CsRhSe2 (R3m, No. 160), neutral cesium-site vacancy (V_Cs), 28-atom host supercell, chemical potentials taken from the elemental phases
functional: DFT (PBEsol)
E_form: 1.5 eV

InGa3Al3As7 (R3m), neutral Al-on-As antisite (site 3 of 7), 42-atom cell, from the pure elements
functional: AM05
remark: doubtful: it includes the strain energy of another functional's geometry
E_form: 2.8 eV

CdZn7O8 (Pmm2, No. 25), neutral zinc-site vacancy (V_Zn) (site 4 of 4), 32-atom host supercell, chemical potentials taken from the elemental phases
functional: DFT (r2SCAN)
E_form: 6.1 eV

Mg3Y3Rh2Zn (P31m, No. 157), neutral oxygen at an interstitial site (O_i), 27-atom host supercell, chemical potentials taken from the elemental phases
functional: r2SCAN+rVV10
E_form: -4.6 eV

Zn2PBr (P-4m2, No. 115), neutral bromine-site vacancy (V_Br), 32-atom host supercell, chemical potentials taken from the elemental phases
functional: r2SCAN+D3(BJ)-ATM
remark: doubtful: it includes the strain energy of another functional's geometry
E_form: 4.2 eV

YCrO4F (C2/m), neutral Cr vacancy, 28-atom cell, from the pure elements
functional: rSCAN
remark: doubtful: it includes the strain energy of another functional's geometry
E_form: 10.0 eV

Sc2TeSe (P-6m2), neutral Se-on-Te antisite, 48-atom cell, from the pure elements
functional: hybrid DFT (HSE06)
remark: doubtful: it includes the strain energy of another functional's geometry
E_form: -0.8 eV

BaFe2C2 (I4/mmm, No. 139), neutral barium-site vacancy (V_Ba), 25-atom host supercell, chemical potentials taken from the elemental phases
functional: hybrid DFT (HSE06)
remark: doubtful: it includes the strain energy of another functional's geometry
E_form: 1.1 eV

YScAsSe (R3m), neutral Sc vacancy, 28-atom cell, from the pure elements
functional: DFT-LDA
remark: doubtful: it includes the strain energy of another functional's geometry
E_form: 3.4 eV

SnGe4Se3Te2 (Cm, No. 8), neutral tellurium on the germanium site (Te_Ge) (site 4 of 4), 30-atom host supercell, chemical potentials taken from the elemental phases
functional: AM05
remark: doubtful: it includes the strain energy of another functional's geometry
E_form: 1.4 eV

W2SeTe3, neutral tellurium on the selenium site (Te_Se) in a sheet, 36-atom host supercell, chemical potentials taken from the elemental phases
functional: MACE-MPA-0 (machine-learned potential)
E_form: 0.6 eV

MnNi6Zn (P4/mmm), neutral Ni vacancy (site 2 of 2), 32-atom cell, from the pure elements
functional: MACE-MPA-0 (machine-learned potential)
E_form: 1.4 eV